## wurtzite aluminium nitride, B-Li pair (B(Al)–Li(Al)), charge 0, spin 1, about C1 symmetry, nucleus: N with 3 Al at 1.89 to 1.90 Å and 1 Li at 2.27 Å, 3.46 Å from the atom with the most spin
hybrid DFT (HSE06) results
p-projected spin magnetization within the atom's PAW sphere: 0.477 electrons

## interstitial H near the interface of Si3N4 on the polar faces of Al0.25Ga0.75N, 0.1 Å into the amorphous Si3N4 from interface 2, the N face, (000-1), of Al0.25Ga0.75N against Si3N4, bonded to 1 N at charge +1, bonded to 1 Si at charge -1
HISS results
remark: one site in one model; a metastable level in HSE06; the H stays a proton, with its electrons on the stack's own atoms; the same calculation in HSE06 missed its lab check
thermodynamic charge-state transition energy (+1/0) from the valence band top of Al0.25Ga0.75N: 4.03 eV
thermodynamic charge-state transition energy (0/-1) from the valence band top of Al0.25Ga0.75N: 2.95 eV

## monoclinic zirconium oxide, O interstitial (O(i)), net spin 1 μB at charge -1 and 0 μB at charge -2
DFT (r2SCAN) results
remark: one charge is never the lowest (negative U); the host also self-traps holes; such energies were too low in their lab check
vertical photoionization energy for hole emission from charge state -1: 3.02 eV

## vacant O site with 2 N occupying 2 adjacent O sites, near the amorphous Al2O3/amorphous InGa3Zn2O8 interface, 0.7 Å into the amorphous Al2O3 from interface 1
hybrid DFT (HSE06) results
remark: one site in one model; the defect moves or rebonds away from this site
net magnetic moment (spin only) in charge state +6: 0.00 μB

## gaseous MoMe6, name: hexamethylmolybdenum
G0W0@ωB97X-D3(BJ)//ωB97X-D3(BJ) results
remark: not checked against measurements
negative of the energy of occupied level 7 relative to vacuum, counted from the highest, degenerate levels grouped: 13.9 eV
negative of the energy of occupied level 8 relative to vacuum, counted from the highest, degenerate levels grouped: 14.6 eV
negative of the energy of occupied level 9 relative to vacuum, counted from the highest, degenerate levels grouped: 15.3 eV
negative of the energy of occupied level 10 relative to vacuum, counted from the highest, degenerate levels grouped: 20.9 eV
negative of the energy of occupied level 11 relative to vacuum, counted from the highest, degenerate levels grouped: 21.6 eV
negative of the energy of occupied level 12 relative to vacuum, counted from the highest, degenerate levels grouped: 22.4 eV

## clean Co(0001), C atom (in C2H6Ga; bonded to 3 H and Ga; one of 2 alike) of the adsorbed product of the step GaMe3 → GaMe2* + Me*, coverage 1.19 per nm²
RPBE ΔSCF on r2SCAN+rVV10 geometries results
remark: not checked against measurements; the product may have lower forms
ΔBE(C 1s) vs. C bonded to 3 H and Ga in GaMe3(g) (adsorbate-free surface work function added): -1.56 eV

## a single Na adatom on Au(111)
r2SCAN+rVV10 results
nearest-neighbor Au distance at the saddle point of the minimum-barrier hop: 2.86 Å
perpendicular height at the transition state for the most favourable hop, referenced to the clean surface's highest atom: 2.41 Å
QTAIM (Bader) charge at the saddle point of the lowest-barrier hop: 0.87 e
absolute Hirshfeld spin moment of the adatom at the saddle point of the easiest hop: 0.00 μB

## Ru(0001) with one hcp-bound O atom per four top-layer Ru atoms (2×2 periodicity), surface O atom (bonded to 3 Ru, and to Mo of the adsorbate; 0.2 Å above the adsorbate-free surface's top heavy atom) beside intact adsorbed Mo(NtBu)2(NMe2)2, coverage 0.57 per nm²
r2SCAN ΔSCF on r2SCAN+rVV10 geometries results
remark: its lab check passed, but had no case like this
EB(O 1s) (EF = 0, calibrated to one experimental line): 530.53 eV

## elementary step CH2CH(CH)O* + * → CH2CHO* + CH* on Pt(111)
RPBE//rev-vdW-DF2 results
forward activation barrier from the adsorbed reactant: 0.56 eV

## substitutional germanium (Ge_Hf) near the interface in an amorphous HfO2-on-SiO2 stack, both layers amorphous, 0.1 Å into the amorphous HfO2 from interface 2, at a site bonded to 7 O
hybrid DFT (HSE06) results
remark: one site in one model; includes a wider rearrangement of the stack; not converged with the cell's size; this method missed its lab check; includes rebonding
ΔQ (0/-2): 24.0 amu^½ Å

## nickel disilicide in Fm-3m, no. 225, Pt on the Ni site (Pt(Ni)), rich limits set by the pure elements or spontaneous vacancies, ignoring other compounds
RPBE on r2SCAN geometries results
remark: not checked against measurements
solution energy of Pt under Ni-rich conditions, relative to bulk Pt: -0.05 eV
solution energy of Pt under Si-rich conditions, relative to bulk Pt: -0.99 eV

## single Ni adatom on the Al(110) surface
DFT (PBEsol) results
remark: the same calculation in r2SCAN+rVV10 missed its lab check on metal adatoms; the adatom is metastable, as it's lower once it enters or rearranges the surface
adatom binding energy relative to the free atom (negative = bound): -5.904 eV

## reconstructed, initially unterminated m-HfO2(001) with 2 Cl substituting for each O (5.7 per nm²), recoil ejection of HfCl from the surface, kick along the outward normal to the group HfCl as a whole, which has 2 Hf-O and 3 Hf-Cl bonds to the surface and whose Hf lies 2.26 Å below the highest atom, 1.06 nm² cell at 0 K
HSE06 on r2SCAN geometries results
remark: not checked against measurements
unrelaxed binding energy of HfCl (cost of removal as a neutral unit, all atoms fixed): 17.64 eV

## O/TiN(100) at a coverage of 8.4 atoms/nm² on the initially bare surface, recoil ejection of N from the surface, kick along the outward normal to the N atom, which has 3 N-Ti bonds to the surface and lies 2.26 Å below the highest atom, 0.71 nm² cell at 0 K, one trajectory after a recoil of 10.14 eV
r2SCAN molecular dynamics results
peak pull-back force F_max(N): 5.53 eV/Å
upward displacement of the N atom at maximum force: 1.24 Å
outgoing angle θ_out measured from the normal as the N gets clear of the surface: 24 deg
parallel kinetic energy E∥ of N on clearing the surface: 0.10 eV
total kinetic energy of the slab atoms at the moment the N comes clear: 1.65 eV
maximum displacement magnitude among slab atoms when the N recoil has just cleared the surface: 0.44 Å

## MgO in Fm-3m, Al on Mg's site next to a vacancy of Mg, charge 0, spin 1/2, about Cs symmetry, nucleus: Mg with 6 O at 2.00 to 2.22 Å, 2.22 Å from the atom with the most spin
DD-PBE0 on HSE06 geometries results
remark: HSE06, which gave the structure, may spread the hole too far; its structure isn't quite that of the measured centre; the isotropic part lacks core polarization
isotropic HFCC of magnesium-25: 4.96 MHz
anisotropic ²⁵Mg hyperfine coupling constant b (A∥ = a + 2b): -0.97 MHz

## Mg_Ta in ε-TaN(10-11) (N termination, site depth 0.6 Å)
rev-vdW-DF2 results
remark: this method missed its lab check on pure metals
substitution energy of Mg for Ta relative to bulk Mg and bulk Ta: -0.16 eV
segregation energy E_seg with respect to the same type of site at a depth of 3.7 Å (negative if this site is favoured): -1.45 eV

## hydroxylated (0001) surface of α-Al2O3 with a bridging OH density of 15.3 nm⁻², surface O atom (bonded to 2 Al, and to Ru of the adsorbate; accepting an H bond from O; 0.1 Å below the adsorbate-free surface's top heavy atom) beside the adsorbed product of the step O-H* + RuCp2 → O-Ru(C5H5)* + CpH, coverage 0.73 per nm²
HSE06 ΔSCF on r2SCAN+rVV10 geometries results
remark: its lab check passed, but had no case like this; the product may have lower forms
XPS chemical shift of O 1s from the substrate component: -1.14 eV

## trinickel silicide in Pm-3m, no. 221, Ru on the Si site (Ru(Si)), rich limits set by the pure elements or spontaneous vacancies, ignoring other compounds
RPBE on r2SCAN geometries results
remark: not checked against measurements
solution energy of Ru under Ni-rich conditions, relative to bulk Ru: 1.28 eV
solution energy of Ru under Si-rich conditions, relative to bulk Ru: 2.99 eV

## elementary step HCOOH* → HCOO* + H* on CH2CHCH2-covered Rh(211) with 2.8 preadsorbed CH2CHCH2 per nm², 1.07 nm² cell
harmonic transition-state theory on RPBE//rev-vdW-DF2 results
remark: any barrier to entering the layer is left out
log10 of the reactive uptake coefficient at 300 °C, excluding site blocking by the layer: -8.3

## amorphous 10:1:1 indium-gallium-zinc oxide, O atom (bonded to 4 In; to 3 In without the defect; 2.79 Å from the defect) at an O vacancy holding two H (charge 0; as two H on metals; the missing O was bonded to 2 Ga and 1 Zn; nearest metals Ga at 1.6 Å, Ga at 2.1 Å, Zn at 2.1 Å, Ga at 3.2 Å and In at 3.5 Å)
LAK on r2SCAN geometries results
remark: such values missed their lab check; a learned potential made the glass; includes a lasting rearrangement of the glass
¹⁷O quadrupole coupling C_Q (eQV_zz/h): 2.27 MHz

## product complex of the gas-phase abstraction Ru(CH2CHCHCH2)(PhEt) + O → Ru(cyclo[C(CHCH3)CHCHCHCHCH])(CH2CHCHCH2) + OH, triplet; PhEt: ethylbenzene
r2SCAN-D4//ωB97X-D3(BJ) results
remark: not checked against measurements
enthalpy relative to the separated reactants at 298 K: -290.7 kJ mol⁻¹

## hydroxylated (101) face of α-cristobalite SiO2 with 4.9 OH nm⁻² present as single silanols, band of the Si-O stretch of O bonded to Si and Zr (mixed with the Zr-O stretch of O bonded to Si and Zr; one mode per cell) at the reacting site after the step O-SiMe3* + ZrCl4 → O-ZrCl3* + SiMe3Cl (earlier: SiMe3(NMe2) binds at O-H and loses NMe2 as HNMe2), 1.6 nm² cell
rev-vdW-DF2 results
remark: the product may have lower forms
mean bond length ⟨r⟩ of the stretching bonds: 1.635 Å

## transition state for the gas-phase protolysis reaction GeH4 + CH3CH(CH3)OH → GeH3OCH(CH3)2 + H2, singlet path
ωB97X-D3(BJ) results
r_H–H (bond being formed): 1.12 Å
MBO(H–H) for the bond being formed: 0.43

## ligand-exchange reaction Ir(acac)(CO)2 + GeH4 → IrH(CO)2 + GeH3OC(CH3)(CHC(CH3)(O)) in the gas phase, acac: acetylacetonate
r2SCAN-D4//ωB97X-D3(BJ) results
remark: not checked against measurements
reaction enthalpy ΔHr (298 K): 216.1 kJ mol⁻¹